Calculated properties

| Formula | Space group | Theory | Density [g/cm³] | Cohesive energy [eV/atom] |
|---|---|---|---|---|
| Zn2Sc2S5 | Cc | r²SCAN+rVV10 | 3.44 | 4.66 |